First-principles data

AsBrCd3I2 (Pm), T = 300 K by r2SCAN+rVV10 → 50% quantile of the κL-weighted phonon frequency distribution 18 1/cm, 90% quantile of the κL-weighted phonon frequency distribution 91 1/cm